Calculated properties

[HSE] ZnNiO2 (R-3m): net magnetization = 0.0 μB/atom
[r²SCAN] Pd2SbAs2P (Pca2_1, no. 29): mean atomic volume = 19 Å3/atom
[GGA-PBEsol] AlReO5 (P-43m, no. 215): net magnetization = 0.0 μB/atom
[r²SCAN] NaBe2Ge3P7 (Pmmn): formation energy per atom = -0.3 eV atom⁻¹
[r²SCAN] NaSn2Sb2 (C2/m): calculated VBM–CBM gap = 0.0 eV
[HSE] barium monogermanide (P2_12_12_1, no. 19): calculated smallest direct band-gap energy Eg,dir = 0.36 eV, calculated band-gap energy (incl. SOC) = 0.36 eV
[r²SCAN] Pu2C3-type lanthanum sesquicarbide(310) slab: γ_surf = 0.9 J/m^2
[r2SCAN+rVV10] La2RuIr5 (P-3m1, no. 164): mean atomic volume = 18 Å3/atom
[r2SCAN+U+rVV10] Cr(HF2)3(10-11) slab (R-3, no. 148): ionization potential = 7.8 eV
[HSE] aluminum arsenide (P6_3mc, no. 186): calculated smallest direct band-gap energy Eg,dir = 2.73 eV, calculated band-gap energy (incl. SOC) = 2.19 eV; vs measured: AlAs (F-43m): band gap = 2.16 eV (approximate); AlAs (zincblende, F-43m): smallest direct gap = 3.14 eV (300 K, transmission)
[r²SCAN] CaCdZnAs2 (P3m1, no. 156): formation energy per atom = -0.7 eV atom⁻¹
[r²SCAN] BiMg2TaO6(10-14) slab (R3, no. 146): γ_surf = 1.1 J/m^2